Simulation summary

In3GaP2As2 (space group R3m), Ge_As center (site 3 of 4), 1 out of 12; mBEEF (remark: doubtful: it includes the strain energy of another functional's geometry); substitution energy: 1.50 eV
B4N3P (space group Amm2), v_P (q = 0) center, periodic cell with 64 atoms; r²SCAN; calculated largest eigenvalue gap in the neighborhood of the Fermi level: 0.586 eV; calculated energy of the lowest unoccupied state relative to the highest occupied state: 0.586 eV
Al3GaSe2S2Te2 (space group P1); HSE12 (remark: doubtful: it includes the strain energy of another functional's geometry); enthalpy of mixing ΔH_mix from the Cc end members Ga2SeSTe and Al2SeSTe: 3.620 meV/atom
Ba3CaTe3Se (space group Amm2); PET-MAD-S 1.6 (machine-learned potential); ΔE_f: -2.13 eV per atom
Pt3Zn2, (0001) slab, ≈11-Å-thick layer, film plane {111} in the underlying cubic frame, outermost Pt exchanged for Ir; GGA-PBEsol; ⟨d_NN⟩: 2.577 Å; z_max − z_min of the atomic positions: 8.168 Å; separation between a replacement atom and the closest atom in the rest of the thin film: 2.557 Å
Zr6RuBi2 (space group P31m), Hf_Zr center (14-fold site), 1 out of 18; r²SCAN+SOC (remark: doubtful: it includes the strain energy of another functional's geometry); substitution energy: 0.07 eV
SrAg3Ga (space group I4mm); MACE-MPA-0 (machine-learned potential) (remark: doubtful: it relaxed to a cell whose proportions differ from the given one's by over 8%); volume: 23.6 Å³/atom
Hf3CrAl3Ge2 (space group P31m), v_Al (q = 0) center, periodic cell with 27 atoms; GGA-PBEsol; average outward relaxation of the first-neighbor shell around the defect: -0.092 Å; maximum host-atom displacement: 0.185 Å
Ti4PtZn, (101) slab, ≈9 Å thick, Ti → Hf substitution at the outermost Ti sites; GGA-PBEsol; electron work function: 3.24 eV
BaHf4S8 (space group R-3m), v_S (q = 0) center (site 2 of 2), periodic cell with 26 atoms; HSE; density of states within about 0.4 eV of the Fermi energy: 0.319 states/eV per atom
MgHg2SeTe2 (space group Cm), (0 1 0) facet, 6.8 Å thick layer; MS0; CBM depth below vacuum: 3.92 eV
titanium dioxide(B), Er_Ti center (6-fold site), 1 out of 12; GGA-PBEsol; net spin magnetization integrated over the cell: 4 Bohr magnetons; highest spin magnetic moment among all atomic sites: 3.102 Bohr magnetons
Sc4CNO2 (space group I4/mmm), (1 0 0) facet, 11.2 Å thick layer; LDA; electron work function: 2.82 eV
MgSc5Pt4 (space group P4/mmm), (110) surface, 9.4 Å film; mBEEF (remark: doubtful: it includes the strain energy of another functional's geometry); surface formation energy: 1.24 J/m²
L12-ordered Au3Cu, Ge_Au center, 1 out of 24; GGA-PBEsol; substitution energy: 0.29 eV
Sr3Mg2In9 (space group C2/m), Ge_In center (8-fold site), 1 out of 18; HSE; substitution energy: 0.46 eV